{"formula": "MoNbCN", "sg": "P3m1, trigonal", "xc": "DFT (PBEsol)", "DOS within ~0.4 eV of E_F [states/eV per atom]": 0.356}
{"formula": "Zn₂NiLi", "sg": "Fm3̄m, cubic", "case": "W_Li center, 25% W-doped", "xc": "DFT-LDA", "DOS within ~0.4 eV of E_F [states/eV per atom]": 0.435}
{"formula": "Al₄N₂SbP", "sg": "Pm, monoclinic", "xc": "DFT (PBEsol)", "DOS within ~0.4 eV of E_F [states/eV per atom]": 0.122}
{"formula": "TaTi3Si4", "sg": "Pmmm", "xc": "rSCAN", "DOS within ~0.4 eV of E_F [states/eV per atom]": 0.548}
{"formula": "MoNbS₄", "sg": "P6̄m2, hexagonal", "case": "neutral S_Nb center, supercell of 24 atoms", "xc": "PBE+D3(BJ)", "DOS within ~0.4 eV of E_F [states/eV per atom]": 0.205}
{"formula": "MoNb", "sg": "R3̄m, rhombohedral", "xc": "DFT (PBEsol)", "DOS within ~0.4 eV of E_F [states/eV per atom]": 0.664}
{"formula": "WNbSe₄", "sg": "P6̄m2, hexagonal", "xc": "DFT-LDA", "DOS within ~0.4 eV of E_F [states/eV per atom]": 0.417}
{"formula": "Hg₂Cs", "sg": "Fd3̄m, cubic", "case": "Sn_Hg center, 25% Sn-doped", "xc": "DFT (PBEsol)", "remark": "doubtful", "DOS within ~0.4 eV of E_F [states/eV per atom]": 0.403}
{"formula": "Nb₄ZrHf₃N₈", "sg": "P6̄m2, hexagonal", "case": "neutral Hf_Nb center (site 2 of 2), supercell of 32 atoms", "xc": "DFT (PBEsol)", "DOS within ~0.4 eV of E_F [states/eV per atom]": 0.353}
{"formula": "rutile vanadium(IV) oxide", "sg": "P4₂/mnm, tetragonal", "case": "Bi_V center, biaxial ε_∥ = +2.4% on (001), 25% Bi", "xc": "LDA (VWN)", "DOS within ~0.4 eV of E_F [states/eV per atom]": 0.480, "degree of spin polarisation around E_F [%]": 69.20, "net spin magnetisation per cell [μB]": 1.955, "maximum local spin moment [μB]": 0.730}
{"formula": "TaNbRu2", "sg": "P4/mmm", "case": "W substituting for Ta, under -0.8% of biaxial strain in the (001) plane, 25% W", "xc": "revTPSS", "DOS within ~0.4 eV of E_F [states/eV per atom]": 0.845}
{"formula": "VSiC₂", "sg": "P3m1, trigonal", "case": "P_C center (next to 1 Si and 3 V), 25% P-doped", "xc": "rSCAN", "DOS within ~0.4 eV of E_F [states/eV per atom]": 0.450, "degree of spin polarisation around E_F [%]": 27.61, "net spin magnetisation per cell [μB]": 2.267, "maximum local spin moment [μB]": 1.086}